According to r2SCAN, vacancy-assisted Pd migration in Hf (P63/mmc) (substituting for Hf, as a complex with a vacant Hf site) (remark: this method missed its lab check on differences between solutes) has an activation energy of diffusion with equilibrium vacancies of 3.20 eV and a Q at fixed vacancy concentration of 0.68 eV.

According to r2SCAN, Co migration by the vacancy mechanism in Ni2Si (Pnma) (on Ni's site, paired with a vacancy of Ni, axes b < a < c, rich limits set by the pure elements or spontaneous vacancies, ignoring other compounds) (remark: this method missed its lab check; diffusion in real samples may be far faster) has a Q with thermal equilibrium vacancies (Ni-rich limit) of 2.42 eV and a Q with thermal equilibrium vacancies (Si-rich limit) of 1.63 eV.

According to r2SCAN, Ag migration by the vacancy mechanism in Pd2Si (P-62m) (on Pd's site, paired with a vacancy of Pd, rich limits set by the pure elements or spontaneous vacancies, ignoring other compounds) (remark: this method missed its lab check; diffusion in real samples may be far faster) has a Q with thermal equilibrium vacancies (Pd-rich limit) of 2.78 eV and a Q with thermal equilibrium vacancies (Si-rich limit) of 1.74 eV.

At the RPBE on r²SCAN geometries level, vacancy-assisted Na migration in Ni2Al3 (P-3m1) (substitutional on the Ni site, paired with a Ni vacancy, chemical potentials limited by the elemental phases or spontaneous vacancy formation, competing compounds neglected) (remark: the same calculation in r2SCAN missed its lab check; an upper bound; diffusion in real samples may be far faster) shows a Q with thermal equilibrium vacancies (Ni-rich limit) of 3.02 eV and a Q with thermal equilibrium vacancies (Al-rich limit) of 1.53 eV.

According to optB86b-vdW on r²SCAN geometries, Si vacancy hopping in TiSi (Pnma) (self-diffusion, b shortest and a longest axis (b < c < a), element-rich conditions fixed by the pure elements or spontaneous vacancies, secondary phases disregarded) (remark: the same calculation in r2SCAN missed its lab check; diffusion in real samples may be far faster) has a Q with thermal equilibrium vacancies (Ti-rich limit) of 3.95 eV and a Q with thermal equilibrium vacancies (Si-rich limit) of 5.50 eV.

At the RPBE on r²SCAN geometries level, vacancy-assisted Na migration in IrSi (Pnma) (Si-substitutional, in a pair with V_Si, axes chosen so that c > a > b, rich limits at Δμi = 0 or zero vacancy formation energy, whichever is reached first, without other compounds) (remark: the same calculation in r2SCAN missed its lab check; may not be converged with the cell's size; an upper bound; diffusion in real samples may be far faster) shows a Q with thermal equilibrium vacancies (Ir-rich limit) of 2.63 eV and a Q with thermal equilibrium vacancies (Si-rich limit) of 3.95 eV.

At the r2SCAN level, vacancy-assisted Be migration in Ti2AlC (P63/mmc) (substituting for Al, as a complex with a vacant Al site) (remark: this method missed its lab check; diffusion in real samples may be far faster) shows an equilibrium-vacancy diffusion activation energy with μ_Al set to bulk Al of 3.88 eV.

According to PBEsol on r²SCAN geometries, vacancy-assisted Cr migration in NiSi2 (Fm-3m) (substitutional on the Ni site, paired with a Ni vacancy, chemical potentials limited by the elemental phases or spontaneous vacancy formation, competing compounds neglected) (remark: the same calculation in r2SCAN missed its lab check; diffusion in real samples may be far faster) has a Q with thermal equilibrium vacancies (Ni-rich limit) of 6.14 eV and a Q with thermal equilibrium vacancies (Si-rich limit) of 4.78 eV.

At the RPBE on r²SCAN geometries level, vacancy-assisted Be migration in RuTi (Pm-3m) (substitutional on the Ru site, paired with a Ru vacancy, chemical potentials limited by the elemental phases or spontaneous vacancy formation, competing compounds neglected) (remark: the same calculation in r2SCAN missed its lab check; a structure wasn't relaxed in its final electronic state; an upper bound; diffusion in real samples may be far faster) shows a Q with thermal equilibrium vacancies (Ru-rich limit) of 6.23 eV and a Q with thermal equilibrium vacancies (Ti-rich limit) of 4.75 eV.

According to RPBE on r²SCAN geometries, vacancy-assisted Fe migration in MoP (P-6m2) (substitutional on the Mo site, paired with a Mo vacancy, chemical potentials limited by the elemental phases or spontaneous vacancy formation, competing compounds neglected) (remark: the same calculation in r2SCAN missed its lab check; diffusion in real samples may be far faster) has a Q with thermal equilibrium vacancies (Mo-rich limit) of 5.66 eV and a Q with thermal equilibrium vacancies (P-rich limit) of 4.41 eV.

According to r2SCAN, vacancy-assisted La migration in RhSi (Pnma) (Si-substitutional, in a pair with V_Si, axes chosen so that c > a > b, rich limits at Δμi = 0 or zero vacancy formation energy, whichever is reached first, without other compounds) (remark: this method missed its lab check; may not be converged with the cell's size; diffusion in real samples may be far faster) has a Q with thermal equilibrium vacancies (Rh-rich limit) of 1.45 eV and a Q with thermal equilibrium vacancies (Si-rich limit) of 3.14 eV.

According to optB86b-vdW on r²SCAN geometries, vacancy-assisted Ca migration in Ti5Si3 (P63/mcm) (substitutional on the Ti site, paired with a Ti vacancy, chemical potentials limited by the elemental phases or spontaneous vacancy formation, competing compounds neglected) (remark: the same calculation in r2SCAN missed its lab check; an upper bound; diffusion in real samples may be far faster) has a Q with thermal equilibrium vacancies (Ti-rich limit) of 5.46 eV and a Q with thermal equilibrium vacancies (Si-rich limit) of 4.22 eV.

At the PBEsol on r²SCAN geometries level, vacancy-assisted Zn migration in PtAl2 (Fm-3m) (substitutional on the Al site, paired with an Al vacancy, chemical potentials limited by the elemental phases or spontaneous vacancy formation, competing compounds neglected) (remark: the same calculation in r2SCAN missed its lab check; diffusion in real samples may be far faster) shows a Q with thermal equilibrium vacancies (Pt-rich limit) of 2.12 eV and a Q with thermal equilibrium vacancies (Al-rich limit) of 3.42 eV.

According to PBEsol on r²SCAN geometries, vacancy-assisted Os migration in ZrN (Fm-3m) (substitutional on the Zr site, paired with a Zr vacancy, chemical potentials limited by the elemental phases or spontaneous vacancy formation, competing compounds neglected) (remark: the same calculation in r2SCAN missed its lab check; a structure wasn't relaxed in its final electronic state; diffusion in real samples may be far faster) has a Q with thermal equilibrium vacancies (Zr-rich limit) of 5.84 eV and a Q with thermal equilibrium vacancies (N-rich limit) of 2.86 eV.

According to RPBE on r²SCAN geometries, La migration by the vacancy mechanism in ZrSi2 (Cmcm) (on Si's site, paired with a vacancy of Si, axes c < a < b, rich limits set by the pure elements or spontaneous vacancies, ignoring other compounds) (remark: the same calculation in r2SCAN missed its lab check; diffusion in real samples may be far faster) has a Q with thermal equilibrium vacancies (Zr-rich limit) of -0.43 eV and a Q with thermal equilibrium vacancies (Si-rich limit) of 0.40 eV.

According to optB86b-vdW on r²SCAN geometries, vacancy-assisted Al migration in TiSi2 (Cmcm) (Si-site substitution plus Si vacancy, a < c < b cell convention, element-rich limits at the elemental phases or spontaneous vacancy onset, ignoring other compounds) (remark: the same calculation in r2SCAN missed its lab check; diffusion in real samples may be far faster) has a Q with thermal equilibrium vacancies (Ti-rich limit) of 0.71 eV and a Q with thermal equilibrium vacancies (Si-rich limit) of 1.56 eV.

At the RPBE on r²SCAN geometries level, vacancy-assisted Ga migration in TaN (P-62m) (substitutional on the Ta site, paired with a Ta vacancy, chemical potentials limited by the elemental phases or spontaneous vacancy formation, competing compounds neglected) (remark: the same calculation in r2SCAN missed its lab check; may not be converged with the cell's size; diffusion in real samples may be far faster) shows a Q with thermal equilibrium vacancies (Ta-rich limit) of 6.47 eV and a Q with thermal equilibrium vacancies (N-rich limit) of 4.50 eV.

According to optB86b-vdW on r²SCAN geometries, vacancy-assisted Sb migration in W (Im-3m) (substituting for W, as a complex with a vacant W site) (remark: the same calculation in r2SCAN missed its lab check on differences between solutes) has an activation energy of diffusion with equilibrium vacancies of 4.66 eV and a Q at fixed vacancy concentration of 1.39 eV.

According to optB86b-vdW on r²SCAN geometries, vacancy-assisted Y migration in Zr (P63/mmc) (substituting for Zr, as a complex with a vacant Zr site) (remark: the same calculation in r2SCAN missed its lab check on differences between solutes) has an activation energy of diffusion with equilibrium vacancies of 2.63 eV and a Q at fixed vacancy concentration of 0.46 eV.

According to optB86b-vdW on r²SCAN geometries, V migration by the vacancy mechanism in NiAl (Pm-3m) (on Al's site, paired with a vacancy of Al, rich limits set by the pure elements or spontaneous vacancies, ignoring other compounds) (remark: the same calculation in r2SCAN missed its lab check; diffusion in real samples may be far faster) has a Q with thermal equilibrium vacancies (Ni-rich limit) of 2.88 eV and a Q with thermal equilibrium vacancies (Al-rich limit) of 3.95 eV.

According to PBEsol on r²SCAN geometries, vacancy-assisted Mg migration in Nb2N (P-31m) (substitutional on the Nb site, paired with a Nb vacancy, chemical potentials limited by the elemental phases or spontaneous vacancy formation, competing compounds neglected) (remark: the same calculation in r2SCAN missed its lab check; diffusion in real samples may be far faster) has a Q with thermal equilibrium vacancies (Nb-rich limit) of 6.43 eV and a Q with thermal equilibrium vacancies (N-rich limit) of 4.82 eV.

At the RPBE on r²SCAN geometries level, Sc migration by the vacancy mechanism in Os (P63/mmc) (on Os's site, paired with a vacancy of Os) (remark: the same calculation in r2SCAN missed its lab check on differences between solutes) shows an activation energy of diffusion with equilibrium vacancies of 5.61 eV and a Q at fixed vacancy concentration of 2.54 eV.

According to RPBE on r²SCAN geometries, vacancy-assisted Ca migration in Ti2CN (I41/amd) (ordered compound, not a random alloy, X_Ti–V_Ti pair (X = migrating atom)) (remark: the same calculation in r2SCAN missed its lab check; diffusion in real samples may be far faster) has an equilibrium-vacancy diffusion activation energy with μ_Ti set to bulk Ti of 9.28 eV.

At the optB86b-vdW on r²SCAN geometries level, vacancy-assisted Bi migration in NiSi (Pnma) (Si-substitutional, in a pair with V_Si, axes chosen so that c > a > b, rich limits at Δμi = 0 or zero vacancy formation energy, whichever is reached first, without other compounds) (remark: the same calculation in r2SCAN missed its lab check; diffusion in real samples may be far faster) shows a Q with thermal equilibrium vacancies (Ni-rich limit) of 1.56 eV and a Q with thermal equilibrium vacancies (Si-rich limit) of 2.54 eV.

According to r2SCAN, vacancy-assisted Bi migration in CuAl2 (I4/mcm) (substitutional on the Al site, paired with an Al vacancy, chemical potentials limited by the elemental phases or spontaneous vacancy formation, competing compounds neglected) (remark: this method missed its lab check; an upper bound; diffusion in real samples may be far faster) has a Q with thermal equilibrium vacancies (Cu-rich limit) of 1.51 eV and a Q with thermal equilibrium vacancies (Al-rich limit) of 1.75 eV.